Co in the Σ = 5 (310) symmetric tilt boundary of fcc Rh, tilt axis [001], on Rh sites, solute coverage 1.09 atoms/nm²
functional: r2SCAN + Landauer transport
remark: this method missed its lab check on pure metals' clean boundaries; what a magnetic solute adds depends strongly on the functional; may not be converged
AR_↑: 1.06 fΩ m²
RA_↓: 1.07 fΩ m²

Σ3 (111)[1-10] symmetric tilt grain boundary of CsCl-structured NiAl with substitutional Mn on Ni sites, boundary loaded with 7.04 solute atoms per nm²
functional: LDA + Landauer transport
remark: the same calculation in r2SCAN missed its lab check on pure metals' clean boundaries; what a magnetic solute adds depends strongly on the functional; may not be converged
AR_↑: 1.69 fΩ m²
RA_↓: 2.92 fΩ m²

Ru at the Σ5 (310)[001] symmetric tilt grain boundary in fcc Cu, substituting for Cu, 4.95 solute atoms per nm²
functional: PBEsol + Landauer transport
remark: the same calculation in r2SCAN missed its lab check on pure metals' clean boundaries; what a magnetic solute adds depends strongly on the functional; the functionals differ on the solute's moment; may not be converged; its magnetic state is unsure
AR_↑: 1.25 fΩ m²
RA_↓: 1.25 fΩ m²

7.9 O atoms per nm² between two CsCl-type RuAl(110) crystals, bottom-to-top order, close-packed directions parallel
functional: r2SCAN + Landauer transport
remark: this method missed its lab check on sharp joins of pure metals; an idealized interface
AR_↑: 4.07 fΩ m²
RA_↓: 4.18 fΩ m²

bcc molybdenum (110) junction with an approximately 10 Å thick melt-quenched MoO<sub>2</sub> film at the interface, lowest-energy structure of 3 small-cell samples, stack written from bottom to top, close-packed directions parallel
functional: LDA + Landauer transport
remark: the same calculation in r2SCAN missed its lab check on sharp joins of pure metals; a learned potential made the glass; the film has reacted with the leads; its magnetic state is unsure
AR_↑: 12.5 fΩ m²
RA_↓: 12.5 fΩ m²

hcp Ti(0001) / Al-terminated θ-CuAl2(110) junction, bottom layer first, 3 lower to 1 upper surface cells, strain at most 3%, close-packed rows parallel
functional: LDA + Landauer transport
remark: the same calculation in r2SCAN missed its lab check on sharp joins of pure metals; an idealized interface; may not be converged; its magnetic state is unsure
AR_↑: 12.7 fΩ m²
RA_↓: 12.7 fΩ m²

Mn solute at the (10-11)[1-210] STGB in hcp Ru, on Ru sites, solute coverage 1.52 atoms/nm²
functional: r2SCAN + Landauer transport
remark: this method missed its lab check on pure metals' clean boundaries; the functionals differ widely on the added resistance; what a magnetic solute adds depends strongly on the functional; the functionals differ on the solute's moment; may not be converged
AR_↑: 0.691 fΩ m²
RA_↓: 0.787 fΩ m²

V(110)–Cu(111) contact (bcc V, fcc Cu), bottom-to-top order, 5:6 surface-cell match, maximum strain 1.9%, 19° twist between close-packed rows of successive crystals
functional: PBEsol + Landauer transport
remark: the same calculation in r2SCAN missed its lab check; an idealized interface; its magnetic state is unsure
AR_↑: 1.70 fΩ m²
RA_↓: 1.70 fΩ m²

Mn substituting for Al at the (211) twin boundary in θ-CuAl2, boundary loaded with 2.71 solute atoms per nm²
functional: r2SCAN + Landauer transport
remark: this method missed its lab check on pure metals' clean boundaries; may include another fault beside the boundary; what a magnetic solute adds depends strongly on the functional; may not be converged
AR_↑: 2.42 fΩ m²
RA_↓: 2.08 fΩ m²

bcc Mo(110) / 9 atomic planes of O-terminated monoclinic MoO2(010) / bcc W(110) junction, written from the bottom layer up, lattice-matched with 12:3:12 surface cells, strains up to 3.8%, close-packed rows misoriented by 12° at the lower interface and 12° at the upper
functional: r2SCAN + Landauer transport
remark: this method missed its lab check on sharp joins of pure metals; an idealized interface; a layer is distorted or partly rebuilt; a lower structure may exist
AR_↑: 10.1 fΩ m²
RA_↓: 9.25 fΩ m²

Mn_Si substitutional defect at the (110) twin boundary of MnP-type NiSi, boundary loaded with 2.94 solute atoms per nm²
functional: PBEsol + Landauer transport
remark: the same calculation in r2SCAN missed its lab check on pure metals' clean boundaries; what a magnetic solute adds depends strongly on the functional; may not be converged
AR_↑: 3.22 fΩ m²
RA_↓: 3.27 fΩ m²

fcc Rh(111) / Al-terminated θ-CuAl2(110) junction, bottom layer first, 3 lower to 1 upper surface cells, strain at most 2.6%, close-packed rows parallel
functional: LDA + Landauer transport
remark: the same calculation in r2SCAN missed its lab check on sharp joins of pure metals; an idealized interface; its magnetic state is unsure
AR_↑: 3.13 fΩ m²
RA_↓: 3.13 fΩ m²

Mn at the Σ7(321)[-111] symmetric tilt GB in fcc Ir, on Ir sites, solute coverage 3.62 atoms/nm²
functional: LDA + Landauer transport
remark: the same calculation in r2SCAN missed its lab check on pure metals' clean boundaries; what a magnetic solute adds depends strongly on the functional; may not be converged
AR_↑: 1.54 fΩ m²
RA_↓: 1.72 fΩ m²

fcc Cu(111) / Ti-terminated Mn5Si3-type Ti5Si3(10-10) junction, bottom-to-top order, 20:3 surface-cell match, maximum strain 1.8%, 3° twist between close-packed rows of successive crystals
functional: PBEsol + Landauer transport
remark: the same calculation in r2SCAN missed its lab check on sharp joins of pure metals; an idealized interface; its magnetic state is unsure
AR_↑: 6.21 fΩ m²
RA_↓: 6.21 fΩ m²

Σ7 (312) twin boundary in B20 CoSi
functional: LDA + Landauer transport
remark: the same calculation in r2SCAN missed its lab check on pure metals' clean boundaries; sensitive to the cell, as the crystal has few channels; its magnetic state is unsure
AR_↑: 61.4 fΩ m²
RA_↓: 61.4 fΩ m²

bcc W Σ7(321)[-111] symmetric tilt GB with Co solute, on W sites, solute coverage 2.66 atoms/nm²
functional: LDA + Landauer transport
remark: the same calculation in r2SCAN missed its lab check on pure metals' clean boundaries; the functionals differ widely on the added resistance; what a magnetic solute adds depends strongly on the functional; the functionals differ on the solute's moment; may not be converged; its magnetic state is unsure
AR_↑: 2.57 fΩ m²
RA_↓: 2.57 fΩ m²